Computed values

compound; case; method; remark; result
low-density amorphous InGaZnO4 (5.53 g/cm³); "In atom (with a share of the trapped electrons; neighbours O at 2.06, 2.11 and 2.14 Å; nearest metal In at 2.87 Å; 2.76 Å from the defect) at an O vacancy (charge 0; the missing O was bonded to 3 In and 1 Ga; nearest metals In at 2.2 Å, Ga at 2.2 Å, In at 2.4 Å, In at 2.8 Å and In at 3.0 Å)"; r2SCAN ΔSCF; "not checked against measurements; a learned potential made the glass"; core-level In 3d binding-energy shift (relative to its element's mean in the defect-free film) 0.04 eV
amorphous In2O3; "In atom (with a share of the trapped electrons; neighbours O at 2.08, 2.09, 2.27 and 2.31 Å; nearest metal In at 2.83 Å; 2.79 Å from the defect) at interstitial H (charge -1; as a hydroxyl; nearest metals In at 2.6 Å, In at 2.7 Å, In at 2.8 Å, In at 2.8 Å and In at 3.1 Å)"; LAK ΔSCF on r2SCAN geometries; "not checked against measurements; a learned potential made the glass; it may ionize in a larger cell; metals trap two of the electrons, and in HSE06 such forms are almost never as stable as charge +1; includes a lasting rearrangement of the glass; without the cell's charged background, about 0.2 eV higher per unit of positive charge"; core-level In 3d binding-energy shift (relative to its element's mean in the defect-free film) -0.32 eV
amorphous indium gallium zinc oxide with an atomic ratio of In:Ga:Zn = 3:1:1; "In atom (with a share of the trapped electrons; neighbours O at 2.15, 2.18, 2.21, 2.22 and 2.25 Å; nearest metal In at 2.89 Å; 2.55 Å from the defect) at interstitial H (charge -1; as a hydroxyl; nearest metals Zn at 2.3 Å, Zn at 2.5 Å, In at 2.5 Å, In at 2.8 Å and Ga at 3.0 Å)"; r2SCAN ΔSCF; "not checked against measurements; a learned potential made the glass; metals trap two of the electrons, and in HSE06 such forms are almost never as stable as charge +1; includes a lasting rearrangement of the glass; without the cell's charged background, about 0.2 eV higher per unit of positive charge"; core-level In 3d binding-energy shift (relative to its element's mean in the defect-free film) -0.06 eV
amorphous In-Ga-Zn oxide (In:Ga:Zn = 4:2:3); "In atom (with a share of the trapped electrons; neighbours O at 2.06, 2.21 and 2.24 Å; nearest metal In at 2.84 Å; 4.22 Å from the defect) at interstitial H (charge -1; as a hydroxyl; nearest metals Zn at 2.4 Å, In at 2.6 Å, In at 2.6 Å, In at 3.0 Å and In at 3.0 Å)"; HSE06 ΔSCF on r2SCAN geometries; "not checked against measurements; a learned potential made the glass; it may ionize in a larger cell; metals trap two of the electrons, and in HSE06 such forms are almost never as stable as charge +1; includes a lasting rearrangement of the glass; without the cell's charged background, about 0.2 eV higher per unit of positive charge"; core-level In 3d binding-energy shift (relative to its element's mean in the defect-free film) -0.40 eV
amorphous indium gallium zinc oxide with an atomic ratio of In:Ga:Zn = 2:1:1; "In atom (neighbours O at 2.06, 2.14, 2.21 and 2.30 Å; H at 1.78 Å; nearest metal In at 3.14 Å; 1.78 Å from the defect) at an O vacancy holding one H (charge -1; as H on metal; the missing O was bonded to 3 In and 1 Zn; nearest metals In at 2.0 Å, In at 2.1 Å, Zn at 2.3 Å, In at 2.5 Å and Zn at 3.3 Å)"; LAK ΔSCF on r2SCAN geometries; "not checked against measurements; a learned potential made the glass; it may ionize in a larger cell; metals trap two of the electrons, and in HSE06 such forms are almost never as stable as charge +1; includes a lasting rearrangement of the glass; without the cell's charged background, about 0.2 eV higher per unit of positive charge"; core-level In 3d binding-energy shift (relative to its element's mean in the defect-free film) -0.06 eV
amorphous indium gallium zinc oxide with an atomic ratio of In:Ga:Zn = 1:1:2; "In atom (with a share of the trapped electrons; neighbours O at 2.11, 2.21, 2.31 and 2.52 Å; nearest metal Ga at 2.56 Å; 3.98 Å from the defect) at interstitial H (charge -1; as a hydroxyl; nearest metals Ga at 2.5 Å, In at 2.7 Å, Ga at 2.8 Å, In at 3.0 Å and Zn at 3.1 Å)"; HSE06 ΔSCF on r2SCAN geometries; "not checked against measurements; a learned potential made the glass; the structure isn't a minimum in HSE06; metals trap two of the electrons, and in HSE06 such forms are almost never as stable as charge +1; includes a lasting rearrangement of the glass; without the cell's charged background, about 0.2 eV higher per unit of positive charge"; core-level In 3d binding-energy shift (relative to its element's mean in the defect-free film) 0.01 eV
amorphous indium gallium zinc oxide with an atomic ratio of In:Ga:Zn = 3:2:1; "In atom (neighbours O at 2.12, 2.16, 2.16 and 2.22 Å; H at 1.79 Å; nearest metal In at 3.23 Å; 1.79 Å from the defect) at an O vacancy holding one H (charge -1; as H on metal; the missing O was bonded to 2 In, 1 Ga and 1 Zn; nearest metals Ga at 2.1 Å, In at 2.1 Å, Zn at 2.4 Å, In at 2.5 Å and In at 3.6 Å)"; r2SCAN ΔSCF; "not checked against measurements; a learned potential made the glass; metals trap two of the electrons, and in HSE06 such forms are almost never as stable as charge +1; includes a lasting rearrangement of the glass; without the cell's charged background, about 0.2 eV higher per unit of positive charge"; core-level In 3d binding-energy shift (relative to its element's mean in the defect-free film) -0.24 eV
amorphous In-Ga-Zn oxide (In:Ga:Zn = 4:1:1); "In atom (with a share of the trapped electrons; neighbours O at 2.07, 2.10, 2.30 and 2.43 Å; nearest metal Ga at 2.80 Å; 1.67 Å from the defect) at an O vacancy (charge 0; the missing O was bonded to 1 In, 1 Ga and 2 Zn; nearest metals Ga at 1.6 Å, In at 1.7 Å, Zn at 2.4 Å, Zn at 2.5 Å and Zn at 3.5 Å)"; LAK ΔSCF on r2SCAN geometries; "not checked against measurements; a learned potential made the glass"; core-level In 3d binding-energy shift (relative to its element's mean in the defect-free film) -0.27 eV
amorphous Al2O3 film on amorphous In3GaZn2O8; "In atom (bonded to 4 O at 2.08 to 2.12 Å; 4.0 Å from the defect's centre; 0.8 Å into the amorphous Al2O3 from the interface) at an O vacancy with added H (charge +3; 2.2 Å into the amorphous In3GaZn2O8 from the interface) in a stack"; r2SCAN ΔSCF on HSE06 geometries; "atoms' shifts narrowly missed their lab check; one small model of the interface; includes a wider rearrangement of the stack; atoms move off their sites; the passivant doesn't stay bonded at the defect; a final state kept from drawing electrons into an empty level"; core-level In 3d binding-energy shift (relative to the same atom without the defect) 1.21 eV
amorphous HfO2 film on amorphous InGa3Zn2O8; "In atom (bonded to 5 O at 2.04 to 2.27 Å; 2.3 Å from the defect's centre; 3.4 Å into the amorphous InGa3Zn2O8 from the interface) at an O vacancy (charge +2; 4.1 Å into the amorphous InGa3Zn2O8 from the interface) in a stack"; HSE06 ΔSCF; "atoms' shifts narrowly missed their lab check; one small model of the interface; includes a wider rearrangement of the stack; atoms move off their sites"; core-level In 3d binding-energy shift (relative to the mean line inside the amorphous InGa3Zn2O8 without the defect) 0.97 eV
amorphous indium gallium oxide with an atomic In:Ga ratio of 3:1; "In atom (neighbours O at 2.05, 2.12, 2.16, 2.18 and 2.23 Å; nearest metal Ga at 2.99 Å), defect-free, melt-quenched sample 1"; r2SCAN ΔSCF; "not checked against measurements; a learned potential made the glass"; core-level In 3d binding-energy shift (relative to its element's mean in the defect-free film) 0.16 eV
amorphous indium gallium zinc oxide with an atomic ratio of In:Ga:Zn = 10:1:1; "In atom (with a share of the trapped electrons; neighbours O at 2.16, 2.17, 2.18, 2.23 and 2.33 Å; nearest metal In at 3.15 Å; 2.03 Å from the defect) at an O vacancy (charge 0; the missing O was bonded to 3 In; nearest metals In at 1.9 Å, In at 2.0 Å, In at 2.3 Å, In at 3.5 Å and In at 3.8 Å)"; r2SCAN ΔSCF; "not checked against measurements; a learned potential made the glass; it may ionize in a larger cell"; core-level In 3d binding-energy shift (relative to its element's mean in the defect-free film) -0.39 eV